Calculated properties

Q: What does PBE0@PBE give for an α-F$_2$Pb(010) slab (d$_{slab}$ = 3.9 Å)?
A: The electron affinity is 1.7 eV.

Q: What does GGA-PBEsol give for a 2D form of GeSSb$_2$Te$_3$ (remark: doubtful)?
A: The electron affinity is 4.1 eV.

Task: estimate the DFT-LDA result for a beta-Ge$_3$N$_4$(0001) slab [P6$_3$/m, No. 176] (d$_{slab}$ = 4.6 Å).
Answer: electron affinity 5.8 eV

Task: estimate the GGA-PBEsol result for a 2D form of HfSSe.
Answer: electron affinity 5.1 eV

Task: estimate the HSE result for a 2D form of Sb$_2$SeTe$_2$ [R3m, No. 160] (2L) (remark: doubtful).
Answer: electron affinity 4.1 eV

Q: What does GGA-PBEsol give for a C$_2$GeSi(11$\bar{2}$0) slab [R3m, No. 160] (H-terminated 9.5 Å slab)?
A: The electron affinity is 2.7 eV.

Q: What does r²SCAN give for a sheet of Janus PtSSe [P3m1] (1 layer) (remark: doubtful)?
A: The electron affinity is 4.9 eV.

Q: What does WC give for a GeN$_2$OSi(001) slab [P2$_1$, No. 4] (d$_{slab}$ = 9.6 Å)?
A: The electron affinity is 3.7 eV.

Task: estimate the HSE result for a sheet of GeTe [Ibam] (1 layer).
Answer: electron affinity 4.4 eV
Experiment gives GeTe (R3m) an electron affinity of 4.2 eV (2e+20 carriers per cm³, from Al-Al2O3-GeTe junction, tunnelling).

Task: estimate the AM05 result for a N$_2$ScY(110) slab [P4/mmm, No. 123] (d$_{slab}$ = 4.7 Å).
Answer: electron affinity 2.2 eV

Task: estimate the PBE+D3(BJ) result for a 2D form of I$_8$Pb$_3$Sn [P2/m, No. 10] (2L).
Answer: electron affinity 3.8 eV

Task: estimate the GGA-PBEsol result for the point defect Si$_{\mathrm{B}}$ in a sheet of BN (biaxial ε$_∥$ = +1.6%, doping level 1 in 16) (remark: doubtful).
Answer: electron affinity 2.9 eV

Q: What does GGA-PBEsol give for a Cd$_2$IP(11$\bar{2}$0) slab [P3m1, No. 156] (d$_{slab}$ = 10.9 Å)?
A: The electron affinity is 4.0 eV.

Task: estimate the AM05 result for the (001) surface of monoclinic HfO2 [P21/c] (5.2 Å film).
Answer: electron affinity 2.7 eV
As measured, HfO2 (phase not stated) has an electron affinity of 2.7 eV.

Task: estimate the SCAN result for a sheet of GeBiSbTe4 (remark: doubtful).
Answer: electron affinity 4.2 eV

Q: What does GGA-PBEsol give for a (010)-oriented surface of baddeleyite (O$_2$Zr) (d$_{slab}$ = 10.5 Å)?
A: The electron affinity is 1.5 eV.
Experimentally, O2Zr (phase not stated) has an electron affinity of 2.5 eV.